Computed values

| Compound | Space group | Case | Functional | Remark | Result |
|---|---|---|---|---|---|
| free-standing (-101) slab of monoclinic (P21/c) ZrO2 with 8 cation layers | - | clean surface, 2×1 supercell | r²SCAN+rVV10 | not checked against measurements | eff. coordination no., cation layer 1 from the surface, avg. of both faces 4.8; eff. coordination no., cation layer 2 from the surface, avg. of both faces 6.8; eff. coordination no., cation layer 3 from the surface, avg. of both faces 6.9; eff. coordination no., cation layer 4 from the surface, avg. of both faces 6.8 |
| the aqueous cleavage of the Si-N bond of Si(NH2)(OH)2-NHSiH3 (a cluster model of silicon nitride) by F⁻ | - | 3 further explicit waters, etchant at 1 mol/L, associative path | ωB97M-V/C-PCM//B3LYP-D4 | this method missed its lab check | Gibbs energy of the third reaction intermediate (adduct) minus the summed Gibbs energies of the individual reactants at 25 °C 44.8 kJ/mol; Gibbs free energy change from the separated reactants to the product complex at 25 °C 3.3 kJ/mol |
| reaction Ni(CH3C(CH2)CH3)Cl* → NiCl* + CH3C(CH2)CH3* on Al/Ni-terminated NiAl(110) | - | - | harmonic transition-state theory on optB88-vdW//rev-vdW-DF2 | the same calculation in rev-vdW-DF2 missed its lab check on barriers; only an estimate, as no saddle converged | lg(k_fwd/s⁻¹) at 200 °C -0.7; lg(k_fwd/s⁻¹) at 300 °C 1.8; lg(k_fwd/s⁻¹) at 400 °C 3.5; log10 of the reverse rate constant in s⁻¹ at 300 °C, per site at unit coverages 6.3 |
| tetragonal Ta3B2 | P4/mbm | r2SCAN-relaxed structure | LAK + Boltzmann transport with a constant mean free path | the same calculation in r2SCAN missed its lab check | ordinary low-field Hall coefficient RH for B ∥ a at 295 K (negative for electrons) 2.76 ×10⁻¹⁰ m³/C; ordinary part of the weak-field Hall coefficient at 295 K for H//c (RH < 0 if electron-like) 3.36 ×10⁻¹⁰ m³/C; ordinary ⟨RH⟩ (295 K, B → 0, orientation average) 2.96 ×10⁻¹⁰ m³/C |